Simulation summary

Q: What does DFT-PBEsol give for the band of the O-H stretch of hydrogen-bonded OH bonded to Si (the lower in wavenumber of 2 such; one mode per cell) at the reacting site before the step (O)2Hf(NEtMe)2* + H2O → (O)2Hf(NEtMe)(OH)* + HNEtMe (earlier: Hf(NEtMe)4 binds at O-H and loses NEtMe as HNEtMe, then the grafted group loses NEtMe as HNEtMe to another O-H) on amorphous SiO2 with 4.1 OH/nm² (computational cell 1.5 nm² in area) (remark: not checked against measurements; one small patch, and a learned potential made the glass)?
A: The surface-normal component of the infrared intensity per cell is 0.9 km/mol.

Task: estimate the r2SCAN ΔSCF on r2SCAN+rVV10 geometries result for a C atom (bonded to 3 H and C; C-C 1.48 Å) of intact adsorbed acetylacetone (enol) on hydroxylated monoclinic HfO2(-111), with 2.3 terminal OH, 2.3 bridging OH and 2.3 H2O per nm² (coverage 0.76 per nm²) (remark: not checked against measurements; at best metastable, as a reacted form is lower).
Answer: C 1s core-level shift (CLS) referenced to the C atom bonded to 3 H and one C, 1.49 Å from the adjacent heavy atom, in an isolated acetylacetone molecule 0.25 eV, initial-state part of the C 1s shift (relative to C bonded to 3 H and C in gaseous Hacac, 1.49 Å from its heavy neighbour) 1.08 eV and final-state (screening) part of the C 1s shift (relative to C bonded to 3 H and C in gaseous Hacac, 1.49 Å from its heavy neighbour) -0.83 eV

Q: What does harmonic transition-state theory on RPBE//rev-vdW-DF2 give for Ta(CH3O)(NH2)(ads) → Ta(CH3O)(ads) + NH2(ads) on ε-TaN(10-11) (N termination)?
A: The log10 kf(200 °C) in s⁻¹ is 6.3, the log10 kf(300 °C) in s⁻¹ is 7.5, the log10 kf(400 °C) in s⁻¹ is 8.3 and the base-10 logarithm of the per-site reverse rate constant in s⁻¹ at 300 °C and unit coverages is 6.4.

Q: What does DFT-r2SCAN give for the Ga_i-P_N complex in wurtzite gallium(III) nitride (N↑ − N↓ equivalent to 1 μB at q = +2 and 0 μB at q = +1) (remark: one charge is never the lowest (negative U); such barriers missed their lab check, and real ones can be far lower)?
A: The classical activation energy for electron capture at charge +2, from the CC diagram is 0.04 eV, the Marcus barrier for conduction-band electron capture by the +2 charge state is 0.02 eV, the classical h⁺ capture barrier (CCD curve crossing, q_initial = +1) is 0.12 eV and the Marcus-theory energy barrier to hole capture, initial charge +1 is 0.10 eV.

Task: estimate the LC-ωPBE-D3(BJ)/SMD//B3LYP-D4 result for the cleavage of the Si–O bond by aqueous OH⁻ in the Si(OH)F2-OSiH3 cluster model of SiO2 (1 further explicit water, etchant at 1 mol/L, associative path) (remark: this method missed its lab check; the change with temperature is unreliable; with so few waters the barrier may be far off).
Answer: log10 k (Eyring, per bond, k in s⁻¹, 80 °C, 1 M etchant) 2.6

Q: What does HSE06-D3(BJ)//r2SCAN+rVV10 with a ωB97M-V cluster correction give for the reaction NH3(g) → NH2* + H* (dissociative adsorption; NH2 goes to the Ge atom and H to the Sn atom) at the two atoms of one dimer (bare Ge and bare Sn) on otherwise hydrogen-terminated Ge(001) 2x1 surface (slab model with a 2.56 nm² lateral cell) (remark: not checked against measurements)?
A: The ΔE_ads before reaction (negative if bound) is -1.18 eV and the energy of reaction, from isolated reactants to product is -0.84 eV.

Q: What does harmonic transition-state theory on r2SCAN+rVV10//rev-vdW-DF2 give for CCHN* → CHC* + N* on Co/Si-terminated CoSi2(110) (remark: the same calculation in rev-vdW-DF2 missed its lab check on barriers)?
A: The log10 kf(200 °C) in s⁻¹ is 3.6, the log10 kf(300 °C) in s⁻¹ is 5.3, the log10 kf(400 °C) in s⁻¹ is 6.5 and the base-10 logarithm of the per-site reverse rate constant in s⁻¹ at 300 °C and unit coverages is 8.2.

Task: estimate the DFT-r2SCAN result for an O atom (bonded to 1 Ga and 2 Zn; 2.85 Å from the defect) at interstitial H (charge -1; as H on metal; nearest metals Zn at 1.6 Å, Zn at 1.7 Å, Zn at 2.8 Å, Zn at 3.1 Å and Zn at 3.2 Å) in amorphous Ga-Zn oxide (Ga:Zn = 1:5) (remark: not checked against measurements; a learned potential made the glass; usually not the lowest form at this charge; includes a lasting rearrangement of the glass; without the cell's charged background, about 0.2 eV higher per unit of positive charge; with the core hole its sign may differ).
Answer: initial-state O 1s core-level shift (CLS) from the mean O binding energy in the defect-free film -0.47 eV and initial-state contribution to the O 1s binding energy shift, referenced to the same atom with no defect present 0.00 eV

Task: estimate the HSE06//r2SCAN+rVV10 result for the removal of one surface atom as SiF3(g) on F adsorbed on clean Si(111)-2×2 (adatom and rest-atom structure), 15.6 atoms/nm² (periodic surface cell, 1.53 nm² in area) (remark: not checked against measurements; a rebuilt layer, which a real surface needn't reach; an upper bound).
Answer: removal energy of the most easily removed site found, with surface species providing any ligands 2.75 eV

Task: estimate the DFT-PBEsol result for P on O's site in bixbyite In2O3 (space group Ia-3) (charge +3, P relaxed off the site, like an interstitial beside a vacancy).
Answer: P–In distance for the 3rd nearest In atom among the neighbors of P and of its initial site 3.47 Å, stretching constant k(P–In) for the 3rd nearest In among atoms neighboring P or its starting site 0.4 eV/Å², phosphorus–indium separation for the 4th closest In in the combined coordination environment of P and its unrelaxed site 3.80 Å and P–In bond-stretching force constant (4th closest In atom among the neighbours of P and of its original site) 0.3 eV/Å²

Task: estimate the DLPNO-CCSD(T)/CBS//B3LYP-D4 plus ωB97M-V/SMD solvation with no outer waters result for the aqueous equilibrium [Ir(H2O)6]³⁺ + C3H4N2 ⇌ [Ir(C3H4N2)(H2O)5]³⁺ + H2O (ligand, in any protonation state: pyrazole) (remark: the same calculation in ωB97M-V/SMD missed its lab check; the method's mean absolute error on like measurements is 9.5 log units).
Answer: log10 of the association constant at 25 °C 12.7

Q: What does DFT-r2SCAN give for Si on La's site next to Si on La's site in hexagonal La2O3 (space group P-3m1) (charge 0, atom: Si with 3 O at 1.72 to 1.81 Å and 1 La at 3.23 Å, part of the defect)?
A: The ground-state partial charge on silicon from Bader analysis is 1.79 e.

Task: estimate the r2SCAN on HSE06 geometries result for the Va_Al-Hf_Al complex in w-aluminium nitride (charge -1, spin 1/2, about C1 symmetry, nucleus: Al with 4 N at 1.87 to 1.89 Å, 1.87 Å from the atom with the most spin).
Answer: integrated spin magnetization in the atom's Voronoi volume -0.001 electrons

Task: estimate the DFT-r2SCAN result for an added Ni atom in a-La2Hf2O7 (total cell charge -1, mean over cells of the lowest-energy site) (remark: this method missed its lab check; a learned potential made the glass).
Answer: shortest interatomic distance from Ni 1.94 Å

Task: estimate the r2SCAN+rVV10 result for a free-standing (001) film of 6 cation layers cut from monoclinic (P21/c) Hf0.5Zr0.5O2 (Hf and Zr in alternate planes, 2×1 cell, bare, doped with 1 Ca for Hf and 1 O vacancy per 53 Å² cell, dopants in the middle layers) (remark: not checked against measurements; its sign can depend on which middle layer the dopants took).
Answer: vacuum-level shift on doping at the face where the level was initially higher minus that at the face where it was initially lower 0.36 eV

Q: What does optB86b-vdW give for untwisted (0°) bilayer GaS under in-plane interlayer translation from AbbA BccB to AbbA CaaC (out-of-plane pressure of 8 GPa, stacking labeled bottom to top, anions in uppercase) (remark: not checked against measurements)?
A: The shear DW energy (FK model) is 1.567 eV/nm, the tensile DW energy (FK model) is 2.529 eV/nm and the Frenkel–Kontorova width of a tensile-type domain wall is 2.97 nm.

Q: What does DFT-r2SCAN give for the Va_P-Va_Ga complex in cubic gallium(III) phosphide (charge state -2) (remark: such values missed their lab check, which had only other elements; one k-point can split like atoms by about 0.3 eV)?
A: The initial-state Ga 2p core-level binding energy shift relative to the pristine crystal, averaged over 2 atoms at 4.0 Å from the defect center (lower value of 2 inequivalent site types at that distance) is -0.82 eV, the mean Ga 2p BE shift vs. defect-free bulk in the initial-state approximation (2 atoms 4.0 Å from the defect centre, higher-valued of 2 groups at this distance) is -0.71 eV, the initial-state Ga 2p core-level binding energy shift relative to the pristine crystal for an atom 4.7 Å from the defect center is -0.76 eV and the initial-state chemical shift of the Ga 2p binding energy with respect to the defect-free host, averaged over 2 atoms located 4.8 Å from the center of the defect is -0.75 eV.

Task: estimate the PBEsol on HSE06 geometries result for Y on Zr's site next to interstitial H in monoclinic ZrO2 (space group P21/c) (charge -1, spin 1/2, about C1 symmetry, nucleus: O with 4 Zr at 2.15 to 2.26 Å, 3.87 Å from the atom with the most spin) (remark: this charge is never the stable one).
Answer: ¹⁷O Fermi contact term 0.17 MHz, uniaxial hyperfine constant b of the oxygen-17 nucleus (A∥ = a + 2b) -2.77 MHz, CQ(¹⁷O) -0.54 MHz and integrated spin magnetization in the atom's Voronoi volume 0.030 electrons

Task: estimate the RPBE//rev-vdW-DF2 result for the reaction Ru(EtCp)(dmpd)* → Ru(cyclo[C(CH2CH3)CCHCHCH])(dmpd)* + H* on Ru(10-15) precovered with 11.8 H per nm² (1.69 nm² cell, dmpd: 2,4-dimethylpentadienyl) (remark: the barrier may be far too high, as the path may not begin at the reactant's lowest pose).
Answer: saddle-point energy with respect to the gaseous reactant 1.51 eV

Q: What does DFT-r2SCAN give for the F_O defect in wurtzite beryllia (space group P63mc, no. 186) (N↑ − N↓ equivalent to 0 μB at q = +1 and 1 μB at q = 0) (remark: one charge is never the lowest (negative U); from an extrapolated curve; such values missed their lab check)?
A: The relaxation energy in charge state 0, from the equilibrium geometry of charge state +1 is 2.11 eV and the Huang–Rhys S of the final charge state 0 after a vertical transition at the geometry of charge state +1 is 36.

Q: What does r2SCAN ΔSCF on r2SCAN+rVV10 geometries give for a C atom (in C16H41N4Ta; bonded to 2 H, N and C; one of 6 alike) of reacted Ta(NtBu)(NEt2)3 (turned into C16H41N4Ta (with H2 from the slab, on O)) on amorphous Al2O3 with 7.2 OH groups/nm² (coverage = 0.45/nm2) (remark: its lab check passed, but had no case like this; one small patch, and a learned potential made the glass; the surface is metastable, as it has a lower form; other products may be lower)?
A: The BE(C 1s) relative to E_vac of the surface prior to adsorption (single-line experimental calibration) is 290.82 eV.

Q: What does HISS give for an O vacancy with added S near the interface of Al2O3 on As-terminated In0.5Ga0.5As(001) (1.0 Å into the amorphous Al2O3 from interface 1, the upper As-terminated (001) face of In0.5Ga0.5As against Al2O3) (remark: one site in one model; includes a wider rearrangement of the stack; not checked against measurements)?
A: The passivation reaction energy (negative if exothermic) exchanging atoms with orthorhombic S8 (Fermi level at mid-gap of In0.5Ga0.5As) is -1.42 eV and the passivation reaction energy (negative if exothermic) from H2S, releasing H2 (Fermi level at mid-gap of In0.5Ga0.5As) is -0.93 eV.

Q: What does r2SCAN on r2SCAN+rVV10 geometries give for 2H-MoSe2 (P63/mmc) with Zr on 4.17% of the Mo sites (6.7×10²⁰ cm⁻³) (bulk layered crystal, periodic array of neutral dopants, at the undoped r2SCAN+rVV10 lattice) (remark: not checked against measurements)?
A: The change in Fermi level penetration into the valence band caused by the spin–orbit interaction (undoped host, rigid-band model, matched hole concentration) is -0.019 eV.

Q: What does PBE0-D3(BJ)/SMD//B3LYP-D4 give for the aqueous cleavage of the Si-O bond of Si(OH)2-O in the ring Si(OH)2O(SiH2O)4 (a cluster model of SiO2) by HF with HCl (3 further explicit waters, etchant at 1 mol/L, its parts already together, associative path) (remark: this method missed its lab check)?
A: The overall free-energy barrier ΔG‡ (25 °C, largest climb from the reactants or any earlier minimum) is 62.3 kJ/mol and the log₁₀(k_TST/s⁻¹) per bond (25 °C, [preassociated etchant] = 1 M) is 1.9.